Computed values

## Gd2Ru2O7 (Fd-3m)
r²SCAN results
net magnetization: 0.00 Bohr magnetons per atom

## Sr4Bi2O (#139), oxygen vacancy (V_O)
DD-RSH-CAM results
remark: further charges may be stable; By its imaginary polar vibration the perfect crystal would distort at 0 K, and these numbers are for the undistorted form
(2+/+) thermodynamic transition level above the valence band edge: 0.03 eV
(2+/+) thermodynamic transition level below the conduction band edge: 1.49 eV
(+/0) thermodynamic transition level above the valence band edge: 1.23 eV
(+/0) thermodynamic transition level below the conduction band edge: 0.29 eV